First-principles data

* Ba$_2$NdAlO$_5$(2 0 1) [P2$_1$]: DFT (r2SCAN) surface energy 0.81 J/m2
* BiZr$_2$O$_2$(1 0 2) [I4/mmm]: DFT (r2SCAN) surface energy 1.05 J/m2
* MgGa$_2$Te$_4$(2 1 1) [I$\bar{4}$]: r2SCAN+rVV10 surface energy 0.52 J/m2
* SbP$_3$O$_9$(3 1 $\bar{2}$) [Cc]: DFT (r2SCAN) surface energy 0.67 J/m2
* CaSc2S4 [Pnma], (101) surface: DFT (r2SCAN) surface energy 0.78 J/m2
* CoPt$_8$(3 0 1) [I4/mmm]: DFT (r2SCAN) surface energy 1.73 J/m2
* Sc2O [I41/amd], (001) surface: DFT (r2SCAN) surface energy 1.20 J/m2
* Ce$_3$Sn$_5$(1 1 0) [Cmcm]: DFT (r2SCAN) surface energy 0.78 J/m2
* Sc4Ni2C5 [Pmm2], (101) surface, no spin: DFT (r2SCAN) surface energy 1.55 J/m2
* MgZnPtO$_4$(0 0 1) [P4$_1$22]: DFT (r2SCAN) (remark: may be polar) surface energy 1.86 J/m2
* In$_2$BiSb(1 0 1) [I$\bar{4}$2d]: r2SCAN+rVV10 surface energy 0.58 J/m2
* Cs2N2F [C2/m], (112) surface: DFT (r2SCAN) surface energy 0.21 J/m2
* MnNi$_5$(1 3 1) [Cmmm]: DFT (r2SCAN) surface energy 2.15 J/m2
* Li2LaAu [Pmmn], (102) surface: DFT (r2SCAN) surface energy 0.69 J/m2
* HfVMo(0 1 3) [Imma]: DFT (r2SCAN) surface energy 2.63 J/m2
* Sr2AuN [No. 63], (001) facet: DFT (r2SCAN) surface energy 0.51 J/m2
* Ca$_2$SiO$_4$(02$\bar{2}$1) [P$\bar{3}$m1]: DFT (r2SCAN) (remark: may be polar) surface energy 1.19 J/m2
* Zr2Si [I4/mcm], (321) surface: r2SCAN+rVV10 surface energy 2.45 J/m2
* Al5Sb3Te3 [Cm], (33-1) surface: DFT (r2SCAN) surface energy 0.53 J/m2
* Li$_2$Pt(30$\bar{3}$1) [P6/mmm]: DFT (r2SCAN) surface energy 0.93 J/m2
* AlV3O9 [C2/c], (100) surface: r2SCAN+rVV10 surface energy 0.81 J/m2
* CaCdGe(10$\bar{1}$1) [P$\bar{6}$2m]: DFT (r2SCAN) surface energy 0.90 J/m2
* Sr$_2$Rh$_{12}$Sn$_7$(10$\bar{1}$0) [P$\bar{6}$]: DFT (r2SCAN) surface energy 1.27 J/m2
* Ag2CdGeS4 [Pmn21], (230) surface: r2SCAN+rVV10 (remark: perhaps lowered by a distortion) surface energy 0.43 J/m2